Calculated properties

F6 Sn1 Zr1 (space group #67) by r2SCAN+rVV10 => electron effective mass along a 0.95 mₑ, electron effective mass along the b axis 5.9 mₑ, effective mass of electrons along the crystallographic c axis 48 mₑ
Nb3 Ru1 V1 (space group #12), ruthenium-99 Mössbauer spectra by r2SCAN meta-GGA => Ru Mössbauer isomer shift with respect to ruthenium metal 0.04 mm/s, eQV_zz(Ru) 0.29 mm/s, electric field gradient (EFG) V_zz at ruthenium nuclei 3.81 ×10²¹ V/m², quadrupole asymmetry parameter for ruthenium 0.67